DFT results

[transition-state theory on RPBE//r2SCAN+rVV10] H-terminated Si(001)-(2×1) under −1.5% biaxial strain, reaction Si2H6(g) + H* → SiH3* + SiH4(g) (exchange with a surface group; the molecule's Si atom gives one of its own H atoms to the leaving group, and takes the surface's) at a surface Si atom, periodic surface cell, 2.29 nm² (remark: not checked against measurements): log rate (base 10, s⁻¹ per free site) with the gas at 1 Torr as the initial state, at 400 °C = -12.5, log rate (base 10, s⁻¹ per free site) with the gas at 1 Torr as the initial state, at 600 °C = -9.0, log rate (base 10, s⁻¹ per free site) with the gas at 1 Torr as the initial state, at 800 °C = -6.8, log rate (base 10, s⁻¹ per free site) with the gas at 1 Torr as the initial state, at 1000 °C = -5.2